DFT results

Crystal	Symmetry	System	Method	Remark	Result	lab value
Al2GaP3	P3m1	under 0.5 GPa pressure	r²SCAN	without LO-TO splitting	highest phonon wavenumber at q = 0 (without LO–TO splitting) 455 cm⁻¹	-
NiAs-type MgSe	P63/mmc	+3% biaxial strain in the (0001) plane	vdW-DF-C09	-	atomic volume 21.7 Å³ per atom	-
Ta2GaC	R-3m	-	GGA-PBEsol	-	bulk modulus 193 GPa	-
La2CN2O2	P-3m1	-	HSE06+BSE	doubtful	binding energy E_b of the lowest-energy direct exciton 0.774 eV; real part of the complex refractive index at 589 nm with excitonic effects 2.088	-
ordered RhCd0.5Hg1.5	Cmmm	under uniaxial strain of +3% in the [010] direction	r²SCAN	without LO-TO splitting	highest phonon wavenumber at q = 0 (without LO–TO splitting) 159 cm⁻¹	-
ordered Cd0.5Zn0.5S0.75Te0.25	R3m	-	PET-OMAD-S+D3(BJ) (machine-learned potential)	-	formation energy per atom -0.58 eV per atom	-
PtHfSi	P63mc	-	GGA-PBEsol	doubtful	orientationally averaged unscreened plasma frequency 2.463 eV; intraband plasma energy for polarisation parallel to the c axis 1.911 eV; ρλ product along [001] 44.55 10⁻¹⁶ Ω m²	-
Co3Si	Pm-3m	(111) biaxial strain, ε_∥ = +1.5%, ε_⊥ = 0	HISS	-	computed E_gap 0.00 eV	unstrained Co3Si (phase not stated): band gap = 0 eV (metallic, no gap)
Ga4Al2PAs5	Pmm2	-	GFN1-xTB (tight binding)	-	bulk modulus 58 GPa	-
In3Co2Hf3	P-62m	-	r²SCAN	-	formation energy per atom -0.31 eV per atom	-
MoWNbC3	Amm2	-	MS-B86bl	-	computed E_gap 0.00 eV	-
CdMg2P2	P3m1	-	GGA-PBEsol	-	bulk modulus 66 GPa	-
Cu3Au-type Pt3Ge	-	-	LAK	-	atomic volume 15.9 Å³ per atom	-
beta-Al2TiO5	Cmcm	-2.4% uniaxial strain along [010]	r²SCAN	-	computed E_gap 3.42 eV	-
Pb2W6GeP3	Cmm2	-	r²SCAN	-	atomic volume 16.9 Å³ per atom	-
Ga2SnTe4	C2/m	-	r²SCAN	doubtful: this method may have relaxed the cell to another structure than the given one	average DOS within approximately ±0.2 eV of the Fermi level 0.204 states/eV per atom; G_VRH 10.42 GPa; aggregate Young's modulus Y (VRH) 26.60 GPa	-
mercury(II) molybdate (HgMoO4)	C2/c	under uniaxial strain of +0.8% in the [100] direction	LDA	-	computed smallest direct gap 2.361 eV	-
RuNb3CN3	Pm	-	HSE	-	computed E_gap 0.00 eV	-
ordered Ge0.5Sn0.5Se	C2/m	-	HISS	-	atomic volume 24.7 Å³ per atom	-
Li3HF2	P-3m1	-	HSE	-	computed smallest direct gap 6.955 eV	-
RhLiRb2Br6	P-3m1	-	GGA-PBEsol	-	elastic stiffness coefficient c33 22.80 GPa; elastic stiffness coefficient c44 1.62 GPa; Poisson's ratio (Hill) 0.318; aggregate compressional wave velocity V_P 2.060 km/s; transverse elastic wave velocity in the polycrystal 1.063 km/s; Debye temperature from elastic wave velocities 115.0 K	-
PtSeO4	I-4	-	PET-MAD-S 1.6 (machine-learned potential)	-	G_VRH 38.61 GPa; aggregate Young's modulus Y (VRH) 94.86 GPa; elastic stiffness coefficient c11 205.4 GPa; elastic stiffness coefficient c12 -17.49 GPa; elastic stiffness coefficient c13 38.95 GPa; elastic stiffness coefficient c33 54.89 GPa	-
HInS2	R3m	-	GGA-PBEsol	-	hole eff. mass (directional harmonic avg.) 0.922 m_0; elastic stiffness coefficient c11 78.06 GPa; elastic stiffness coefficient c12 36.41 GPa; elastic stiffness coefficient c13 13.12 GPa; elastic stiffness coefficient c33 57.11 GPa	-
BaSiP2O8	C2/m	-	MACE-MPA-0 (machine-learned potential)	-	atomic volume 13.0 Å³ per atom	-